Calculated properties

- elementary step CH₂C(C)C* + O* → CHC(C)C* + OH* on Ru(101̄5): harmonic transition-state theory on rev-vdW-DF2 (remark: this method missed its lab check on barriers) log10 of the forward rate constant in site⁻¹ s⁻¹ at 200 °C and unit coverages -7.3, log10 of the forward rate constant in site⁻¹ s⁻¹ at 300 °C and unit coverages -3.8, log10 of the forward rate constant in site⁻¹ s⁻¹ at 400 °C and unit coverages -1.3, log₁₀(k_−1/s⁻¹), reverse step, per site with θ = 1 for each reacting adsorbate, T = 300 °C 4.2
- the reaction cyclo[C(CH2CH3)(O)CHCHCHCH]* → CH3CH2C(O)CHCHCHCH* on Mo(110): harmonic transition-state theory on r2SCAN+rVV10//rev-vdW-DF2 (remark: the same calculation in rev-vdW-DF2 missed its lab check on barriers) log10 of the forward rate constant in s⁻¹ at 200 °C 7.4, log10 of the forward rate constant in s⁻¹ at 300 °C 8.4, log10 of the forward rate constant in s⁻¹ at 400 °C 9.1, log10 of the reverse rate constant in s⁻¹ at 300 °C 2.5
- reaction Ir(cod)(Cp)* → Ir(cyclo[CCHCHCHCH])(cod)* + H* on Ir(211), cod: 1,5-cyclooctadiene: harmonic transition-state theory on rev-vdW-DF2 (remark: this method missed its lab check on barriers) log10 of the forward rate constant in s⁻¹ at 200 °C 7.1, log10 of the forward rate constant in s⁻¹ at 300 °C 8.2, log10 of the forward rate constant in s⁻¹ at 400 °C 9.0, log₁₀(k_−1/s⁻¹), reverse step, per site with θ = 1 for each reacting adsorbate, T = 300 °C -21.5, log10 of the reactive sticking probability at 300 °C 0.0
- elementary step cyclo[C(CH₃)CH₂CH₂CH₂CH₂]* → cyclo[C(CH₃)CH₂CH₂CH₂CH]* + H* on the Rh(111) surface: harmonic transition-state theory on rev-vdW-DF2 (remark: this method missed its lab check on barriers) log10 of the forward rate constant in s⁻¹ at 200 °C 10.8, log10 of the forward rate constant in s⁻¹ at 300 °C 11.2, log10 of the forward rate constant in s⁻¹ at 400 °C 11.4, log₁₀(k_−1/s⁻¹), reverse step, per site with θ = 1 for each reacting adsorbate, T = 300 °C 5.7